Calculated properties

Formula & Space group & Theory & Result \\
\hline
ScMg2In & P4/mmm & r2SCAN meta-GGA & reflectivity for light of wavelength 450 nm 44 %; reflectivity for light of wavelength 550 nm 53 %; reflectivity for light of wavelength 633 nm 56 %; reflectivity for light of wavelength 650 nm 56 % \\
K2AgCl4 & P4/mmm & r2SCAN+rVV10 & mean atoms-in-molecules (AIM) basin volume for K 20.5 Å^3; mean atoms-in-molecules (AIM) basin volume for Ag 21.4 Å^3; mean atoms-in-molecules (AIM) basin volume for Cl 32.1 Å^3 \\
NaAl(SO4)2 & C2/m & r2SCAN meta-GGA & cell volume per atom 11.6 Å3/atom \\
Ge2SiO6 & C2/c & r2SCAN meta-GGA & average QTAIM charge of Ge 2.57 e; average QTAIM charge of Si 3.34 e; average QTAIM charge of O -1.41 e \\
Sb2TeS2 & R-3m & r2SCAN with spin–orbit coupling & valence-band spin splitting 0.00 meV; valence-band spin-splitting coefficient α 0.00 eV Å; conduction-band spin splitting 0.00 meV; spin-splitting coefficient α_CB 0.00 eV Å \\
AcIBrF & R3m & r2SCAN+rVV10 & average QTAIM charge of Ac 2.25 e; average QTAIM charge of I -0.67 e; average QTAIM charge of Br -0.72 e; average QTAIM charge of F -0.86 e \\
Ag3FeCl2F6 & C2/m & HSE06 hybrid DFT & largest magnitude of the magnetisation integrated over one Fe-centred atomic sphere 4.06 Bohr magnetons; largest magnitude of the magnetisation integrated over one Ag-centred atomic sphere 0.46 Bohr magnetons; largest magnitude of the magnetisation integrated over one Cl-centred atomic sphere 0.24 Bohr magnetons \\
RhP3O9 & P-1 & r2SCAN meta-GGA & elastic stiffness C44 61.2 GPa; elastic stiffness C55 52.4 GPa; elastic stiffness C66 19.3 GPa; elastic stiffness C14 -13.4 GPa; elastic stiffness C15 -6.7 GPa; elastic stiffness C16 -1.9 GPa \\